DFT results

When polar o-ZrO2 with 12.5% of the cations replaced by Gd and 3.12% of the O sites left vacant as compensation (polar-phase (001) in-plane lattice, ε_∥ = -2%, this phase in its lowest-energy epitaxial orientation, single quasirandom Zr28Gd4O62 supercell) is calculated with DFT (LDA) (remark: not checked against measurements), the energy difference ΔE w.r.t. the monoclinic (m) film is -11.5 meV per formula unit.